crystal & space group & method & remark & log moment slope with log volume & hydrostatic bulk modulus [GPa] \\
\hline
FeCo3 & P4/mmm & r2SCAN & - & 0.38 & 205 \\
Mn3Pd4Cu & Fmmm & r2SCAN & - & 0.36 & 148 \\
MnRh2IrO8 & Cmmm & r2SCAN+U & - & 1.67 & 255 \\
CoNi2Ga3 & P4/mmm & r2SCAN & - & 2.01 & 175 \\
TbCoGe & Pnma & r2SCAN & 4f moments left out & 2.84 & 76.2 \\
Pt5Au & P4/mmm & r2SCAN & - & 6.89 & 240 \\
CoPt2Cu & R-3m & r2SCAN & - & 0.29 & 217 \\
CaGdO2 & R-3m & r2SCAN & - & 0.06 & 134 \\
TiMnRhSn & F-43m & r2SCAN & - & 0.92 & 145 \\
Cr2Ni3Pt3 & Pmmm & r2SCAN & - & 1.57 & 204 \\
WMnCo & Imma & r2SCAN & - & 1.65 & 244 \\
WMnP2 & P63/mmc & r2SCAN & - & 2.01 & 146 \\